HSE06 gives a (0 0 1)-oriented surface of Co2PtNi2 (#12) (4.0 Å thin film) a calculated E_gap of 0.00 eV.
HISS gives a (11-20)-oriented surface of CoPt2Ni (#166) (5.3 Å thin film) a work function Φ of 4.60 eV.
r2SCAN gives a Zn-on-Pt substitution (site 4 of 5) in Pt5Cu3 (#1) (1 of 15 replaced) a cell parameter a of 4.680 Å, a cell length b of 4.660 Å, a c of 5.424 Å, an average bond length at the dopant site (12 nearest neighbors) of 2.686 Å and a ΔV_atom/V_atom of -0.631 %.
HSE06 predicts that trititanium aluminide (#59) has a calculated E_gap of 0.00 eV. Experimentally, Ti3Al (P63/mmc) has a band gap of 0 eV (metallic, no gap).
PBEsol gives a Br-on-O substitution in inverse spinel iron(II,III) oxide (1 of 16 replaced) (remark: doubtful: the cells may be in different spin or electronic states, so their differences needn't come from the stated change) a substitution energy E_sub of 4.18 eV.
r2SCAN gives an Au-on-Ru substitution in Ta2Ru (#164) (1 of 12 replaced) a cell parameter a of 4.536 Å, a c of 5.533 Å, an average bond length at the dopant site (8 nearest neighbors) of 2.818 Å and a ΔV_atom/V_atom of 0.755 %.
rev-vdW-DF2 predicts that ordered W0.5Mo0.5O3 (#6) has a mean atomic volume of 12.7 A^3/atom.
HSE03 gives a (1 0 0)-oriented surface of SrPd2GaSi (#129) (6.4 Å thin film) a work function Φ of 3.46 eV.
PBEsol gives a (1 0 0)-oriented surface of VAlO3 (#11) (4.9 Å thin film) (remark: not the ground state) a magnetic moment per atom of 0.40 μB per atom.
HSE06 gives a (1 0 1)-oriented surface of Nb5AlSn2 (#140) (4.6 Å thin film) an average DOS within approximately ±0.2 eV of the Fermi level of 0.579 states/eV per atom.
SCAN+rVV10 gives Ca3MgLa2Pt4 (#21) a formation energy of -0.92 eV per atom.
MS2 gives CrFeSi (#216) (remark: doubtful: it includes the strain energy of another functional's geometry) a formation energy of -0.02 eV per atom.
PBEsol predicts that Mg substituting for Al in Ta2AlC MAX phase (P63/mmc) (1 in 8) has a substitution energy E_sub of 0.95 eV.
r2SCAN+rVV10 predicts that LaAuAgGe2 (I-4m2) has a formation energy of -0.60 eV per atom.
HSE06 predicts that a (110) slab of HfFeRhAl (ca. 9 Å thick, outermost aluminum exchanged for thallium) has a calculated E_gap of 0.00 eV.
HSE06 gives a (1 0 0)-oriented surface of BaSbO2Cl (#63) (8.7 Å thin film) an average nearest-neighbor distance of 2.378 Å, a z_max − z_min of the slab's atomic positions of 8.375 Å and a shortest interatomic distance of 1.965 Å.
HSE06 predicts that a (1 1 0)-oriented surface of TaMn5Al4 (#123) (8.4 Å thin film) has a calculated E_gap of 0.00 eV.
OFR2 gives 1T-silicon ditelluride an average DOS within approximately ±0.4 eV of the Fermi level of 0.457 states/eV per atom.
r2SCAN+SOC predicts that Li substituting for Zn in HfIr2Zn (Fm-3m) (1 in 8) (remark: doubtful) has an average DOS within approximately ±0.4 eV of the Fermi level of 0.165 states/eV per atom.
HSE06 predicts that a (100) slab of LaPdAuGe2 (roughly 9 angstroms thick, using the ordered phase's crystallographic axes) has a calculated E_gap of 0.00 eV.
HSE06 predicts that a (0 0 1)-oriented surface of orthorhombic perovskite yttrium indium oxide (10.9 Å thin film) has an E_vac − E_CBM of 3.09 eV.
TASK gives the (010) surface of Pb3SSe2 (P21/m) (8.5 Å film) an E_vac − E_CBM of 2.48 eV.
PBEsol gives a (1 1 0)-oriented surface of V2WFe (#225) (4.2 Å thin film) a calculated E_gap of 0.00 eV.
PBEsol predicts that the (11-20) surface of Zn3S2Se (P3m1) (3.9 Å film) has an ionization potential of 5.98 eV.